First-principles data

r2SCAN gives Y4MnGa12 (Im-3m) a bulk modulus of 80 GPa.

r2SCAN gives HfRhZn (#62) a net magnetic moment μ of 0.00 μ_B/atom.

r2SCAN gives cubic antiperovskite Sr₃PN a G-modulus of 43 GPa and an elastic modulus (E) of 102 GPa.

r2SCAN gives the (112) surface of MnGa3 (P42/mnm) a γ_surf of 0.92 J/m2.

r2SCAN+D4 predicts that C₆H₁₀S (#15) has a net magnetic moment μ of 0.00 μ_B/atom.

r2SCAN+rVV10 predicts that the (10-11) surface of Y3GeN2 (P63/mmc) has a γ_surf of 1.55 J/m2.

HSE06+D3 predicts that ordered CdTe₀.₂S₀.₈ (#119) has a computed bandgap energy of 1.44 eV. Measurements on CdTe0.2S0.8 (alloy) find an optical gap of 2.0 eV (film, direct allowed transition, Tauc plot).

r2SCAN predicts that PtCrO4 (I41md) has a G-modulus of 97 GPa and an elastic modulus (E) of 259 GPa.